First-principles data

| compound | case | method | remark | nuclear quadrupole coupling constant C_Q of ¹⁷O [MHz] | quadrupole asymmetry parameter η |
|---|---|---|---|---|---|
| amorphous InGaZnO4 cooled from the melt at 3 K/ps | O atom (bonded to 2 In, 1 Ga and 1 Zn; 2.90 Å from the defect) at interstitial H (charge -1; as a hydroxyl; nearest metals Ga at 2.2 Å, In at 2.5 Å, Zn at 2.6 Å, Ga at 2.7 Å and Ga at 2.8 Å) | r2SCAN | such values missed their lab check; a learned potential made the glass; it may ionize in a larger cell; metals trap two of the electrons, and in HSE06 such forms are almost never as stable as charge +1; includes a lasting rearrangement of the glass | 2.50 | 0.44 |